First-principles data

## Ag + Bi system (two neutral atoms in free space), lowest potential curve found, separated-atom asymptote set to zero
scalar-relativistic r²SCAN results
remark: not checked against measurements
two-body interaction energy at 0.4 Å separation: 8585.0 eV
two-body interaction energy at 0.45 Å separation: 6011.3 eV
two-body interaction energy at 0.5 Å separation: 4356.1 eV
two-body interaction energy at 0.6 Å separation: 2455.2 eV
two-body interaction energy at 0.7 Å separation: 1426.1 eV
two-body interaction energy at 0.8 Å separation: 849.3 eV

## substrate-free HfO2 film 6 cation layers thick, cut parallel to the (101) plane of the tetragonal P42/nmc crystal, indexed on a 3.6 × 3.6 × 5.2 Å cell, 1×2 cell, bare, doped with 2 Y for Hf and 1 O vacancy per 89 Å² cell, dopants in the second cation layer
one-shot HSE06 on r²SCAN+rVV10 orbitals and geometries results
remark: not checked against measurements; the doped film is only metastable
energy of solution of cubic bixbyite Y2O3 with formation of monoclinic HfO2: -0.845 eV per Y

## an isolated pair of neutral Cu and Zr atoms, lowest electronic state found, relative to the separate atoms
scalar-relativistic CCSD(T) results
remark: not checked against measurements
two-body interaction energy at 0.35 Å separation: 5045.6 eV
two-body interaction energy at 0.4 Å separation: 3519.6 eV
two-body interaction energy at 0.45 Å separation: 2506.0 eV
two-body interaction energy at 0.5 Å separation: 1830.8 eV
two-body interaction energy at 0.6 Å separation: 1022.7 eV
two-body interaction energy at 0.7 Å separation: 552.4 eV

## silicon (110) surface, fully hydrogen-terminated with one H per top Si atom, after adsorbing 0.8 HF per nm², removal of one surface atom as SiHF(g), lateral cell area of 1.25 nm²
RPBE//r²SCAN+rVV10 results
remark: not checked against measurements; a rebuilt layer, which a real surface needn't reach; an upper bound
lowest removal energy found among the sites, with any ligands supplied by the surface: 3.55 eV

## phosphosilicate glass (PSG) with P:Si = 1:8 (Si32P4O74 model), reaction P-O + HCl → P-Cl + H-O of one molecule with one P-O bond, at a representative 1.57 Å P–O bond, attacked P coordinated by 4 O, leaving O by 1 P and 1 Si, P–O–Si angle 122°
r²SCAN+rVV10 results
remark: the glass is a bond-switching model; other bonds change too
ZPE(products) − ZPE(free reactant molecule) − ZPE(empty glass): 0.14 eV

## sulfur on W sites in the tetragonal WSi2(110) / N-terminated TiN(111) coincidence interface, W replaced by a solute atom 0.7 Å from the interface, coverage one solute per 0.71 nm², 4 and 9 surface cells matched, relative rotation 0.2°, TiN strained 1.2% and 0.4%
r²SCAN results
remark: not checked against measurements; an idealized interface, with no sites tried inside the TiN; the solute relaxes over 1 Å off that site
segregation energy from substitutional solution in the WSi2 bulk (negative when the solute is bound): -3.69 eV

## gaseous HfF4(thf), name: tetrafluoro(tetrahydrofuran)hafnium
PBE0-D3(BJ)//ωB97X-D3(BJ) results
remark: not checked against measurements; the ion is at best metastable
anion vertical detachment energy: 1.76 eV

## 5-cation-layer free-standing (110) slab of NaCl-type ZnO (Fm-3m), uncovered surfaces
r²SCAN on r²SCAN+rVV10 geometries results
remark: not checked against measurements
energy of the crystal that it was cut from relative to the bulk wurtzite (P63mc) phase: 203.3 meV per cation

## bare Mo(110), reaction BuSH → SBu* + H* (by S-H scission; BuSH = butanethiol), 1.12 nm² cell
RPBE//r²SCAN+rVV10 results
remark: r2SCAN+rVV10 missed its lab check on barriers
reaction barrier from the adsorbed state: 0.15 eV
transition-state energy relative to the separated reactants: -0.58 eV

## interstitial O2 in amorphous InGaZnO_x (In:Ga:Zn = 1:4:1), charge -1, as a superoxide ion, with O bonded to Ga at 2.17 Å, In at 2.56 Å, and O bonded to Ga at 2.05 Å
r²SCAN results
remark: a learned potential made the glass
bond distance R_O–O: 1.324 Å
largest harmonic vibrational wavenumber with only the defect atoms free to move: 1186 cm⁻¹
Bader charge averaged over those O atoms: -0.41 e

## F2 adsorbed on θ-TaN(0001) whose next N layer is fully replaced by NH, coverage 1.12 per nm², reacted: split into 2 × F (on Ta), 1 F-F bond opened
r²SCAN+rVV10 results
remark: an idealized termination
net Bader charge of the original adsorbate species: -1.42 e
adsorption-induced work function change: 0.78 eV

## bare amorphous Al2O3, reaction MoOCl4 → MoOCl3* + Cl*, 1.11 nm² cell
r²SCAN+rVV10 results
remark: this method missed its lab check on barriers; one patch of a glass that a learned potential made; the adsorbed molecule has a nearly broken bond
reaction barrier from the adsorbed state: 0.95 eV

## amorphous indium gallium zinc oxide with an atomic ratio of In:Ga:Zn = 4:2:3, O atom (bonded to 2 In and 1 Ga at 1.84 to 2.13 Å), quenched, defect-free, sample ID 1
HSE06 on r²SCAN geometries results
remark: such values missed their lab check; a learned potential made the glass
NQCC C_Q for ¹⁷O: 4.96 MHz

## 4H-SiC, substitutional B on the Si site (B_Si), ground-state configuration in each charge state
HSE results
remark: not checked against measurements
shift of the defect formation energy on -1.5% hydrostatic volume change, q = -1, Fermi level pinned at the valence band maximum: -139 meV
shift of the defect formation energy on +1.5% hydrostatic volume change, q = -1, Fermi level pinned at the valence band maximum: 133 meV
change in defect formation energy at -2% biaxial strain in the (001) plane for charge state -1, with the Fermi level at the VBM: -439 meV
change in defect formation energy at +2% biaxial strain in the (001) plane for charge state -1, with the Fermi level at the VBM: 214 meV
formation enthalpy change of the defect in charge state -1 with uniaxial loading along [100] to -1% strain, preferred orientation, Fermi energy at the valence-band edge: -135 meV
formation enthalpy change of the defect in charge state -1 with uniaxial loading along [100] to +1% strain, preferred orientation, Fermi energy at the valence-band edge: 28 meV

## amorphous HfO2 with 6.7 OH per nm², C atom (bonded to 2 H, C and Ga; one of 3 alike) of intact adsorbed GaEt3, coverage 0.84 per nm²
r²SCAN ΔSCF on r²SCAN+rVV10 geometries results
remark: not checked against measurements; one small patch, and a learned potential made the glass
core-level C 1s binding-energy shift (relative to C bonded to 2 H, C and Ga in gaseous GaEt3): -2.01 eV
initial-state part of the C 1s shift (relative to C bonded to 2 H, C and Ga in gaseous GaEt3): -0.82 eV
final-state (screening) part of the C 1s shift (relative to C bonded to 2 H, C and Ga in gaseous GaEt3): -1.19 eV

## Ru(CH2CHCHCH2)* → Ru(CH2CHCHCH)* + H* on Ru(0001) precovered with 11.8 O/nm², simulation cell of 1.02 nm² in the surface plane
harmonic transition-state theory on RPBE//rev-vdW-DF2 results
remark: the barrier may be too high, as the path starts above the reactants' lowest state
lg(k_fwd/s⁻¹) at 200 °C: -1.5
lg(k_fwd/s⁻¹) at 300 °C: 0.9
lg(k_fwd/s⁻¹) at 400 °C: 2.7
lg(k_rev/s⁻¹) at 300 °C, site-normalised, unit coverages: 7.2

## amorphous indium gallium zinc oxide with an atomic ratio of In:Ga:Zn = 3:1:2, O atom (bonded to 1 In, 1 Ga and 2 Zn; 3.01 Å from the defect) at an O vacancy holding one H (charge -1; as H on metal; the missing O was bonded to 2 In and 2 Zn; nearest metals In at 1.3 Å, In at 1.7 Å, In at 2.8 Å, Zn at 3.8 Å and Ga at 3.8 Å)
HSE06 on r²SCAN geometries results
remark: such values missed their lab check; a learned potential made the glass; metals trap two of the electrons, and in HSE06 such forms are almost never as stable as charge +1
NQCC C_Q for ¹⁷O: -2.87 MHz

## HfZrO4 in Cmmm, interstitial B
DD-RSH-CAM results
remark: a lower state may be missing; a charge may not be stable; the carriers may be the host's own; this method missed its lab check
transition level (3−/4−) above E_v: 5.88 eV
transition level (3−/4−) below E_c: 0.57 eV

## clean monoclinic ZrO2(-111) surface, Cl atom (in Cl2Hf; bonded to Hf, and to Zr of the surface) of the adsorbed product of the step HfCl3* → HfCl2* + Cl* (earlier: HfCl4 dissociates at its bond to Cl), coverage = 0.75/nm2
HSE06 ΔSCF on r²SCAN+rVV10 geometries results
remark: not checked against measurements; the product may have lower forms
Cl 2p3/2 core-level shift with respect to Hf-bound Cl in gaseous HfCl4: -2.11 eV

## a single Pd adatom on one layer of pseudomorphic Pd on W(110)
r²SCAN+rVV10 results
remark: this method missed its lab check on metal adatoms; the added element's arrangement is assumed
E_b of the adatom relative to the free atom (negative = bound): -3.411 eV

## CH3CH2CHC(a) → CH3CHCHC(a) + H(a) on the Al-terminated (001) face of θ-CuAl2
optB88-vdW//rev-vdW-DF2 results
remark: the same calculation in rev-vdW-DF2 missed its lab check
activation barrier relative to the adsorbed reactant: 0.89 eV

## OH-terminated amorphous InGaZnO4 (6.9 OH nm⁻²), surface O atom (bonded to 2 Zn, and to Zr of the adsorbate; 0.2 Å below the adsorbate-free surface's top heavy atom) beside the adsorbed product of the step O-ZrCl3* + H2O → O-ZrCl2(OH)* + HCl (earlier: ZrCl4 binds at O-H and loses Cl as HCl), coverage = 0.86/nm2
r²SCAN ΔSCF on r²SCAN+rVV10 geometries results
remark: its lab check passed, but had no case like this; one small patch, and a learned potential made the glass; the surface is metastable, as it has a lower form; the product may have lower forms
O 1s core ionization energy (relative to the vacuum level of the surface with no adsorbate, calibrated using one experimental peak): 534.87 eV
O 1s chemical shift referenced to the substrate's own O 1s line: 0.32 eV
initial-state contribution to the O 1s core-level shift relative to the substrate peak: 0.04 eV
final-state contribution to the O 1s core-level shift relative to the substrate peak: 0.28 eV

## gas-phase ion-pair formation e⁻ + Ge(NHMe)4 → Ge(NHMe)3⁻ + NHMe⁺ (rearranged) + e⁻
PBE0-D3(BJ)//ωB97X-D3(BJ) results
remark: not checked against measurements
thermochemical threshold E_th(0 K): 7.85 eV

## amorphous Si3N4 slab terminated by NH2 (4.3 nm⁻²) and NH (4.3 nm⁻²), F atom (in F5Mo; bonded to Mo; F-Mo 1.92 Å) of reacted MoF6 (split into F5Mo (on N) and F (on Si)), coverage = 0.86/nm2
PBEsol ΔSCF on r²SCAN+rVV10 geometries results
remark: its lab check passed, but had no case like this; one small patch, and a learned potential made the glass; the surface is metastable, as it has a lower form; other products may be lower; less sure, as electrons probably drifted into a level that the hole pulls down
F 1s core ionization energy (relative to the vacuum level of the surface with no adsorbate, calibrated using one experimental peak): 687.50 eV